First-principles data

Task: estimate the HSE06 result for the Ni_La defect in hexagonal La2O3 (charge -1, spin 1, about C3v symmetry, nucleus: O with 5 La at 2.41 to 2.81 Å, 3.56 Å from the atom with the most spin, mean of 3 alike).
Answer: ¹⁷O hyperfine coupling (A_xx + A_yy + A_zz)/3 -0.44 MHz, anisotropic part b of the ¹⁷O hyperfine interaction (A∥ = a_iso + 2b) -0.45 MHz, e²qQ/h for ¹⁷O 1.40 MHz, nuclear quadrupole coupling asymmetry η 0.15, site spin magnetisation (Voronoi-cell integration) 0.003 electrons and p-projected spin magnetization within the atom's PAW sphere 0.002 electrons